Computed values

crystal & system & theory & average anion displacement during polarization switching, measured against the cations [Å] & path-averaged dynamical charge of the anion [e] \\
\hline
polar orthorhombic (Pca21) HfO$_2$ with Mg on 3.12% of the cation sites and compensating vacancies on 1.56% of the O sites & (001) film at +1% biaxial strain, one quasi-random Hf31MgO63 cell, uniform polarization reversal with oxygen crossing the cation planes, through Pbcm & r²SCAN+rVV10 & 0.708 & -2.04 \\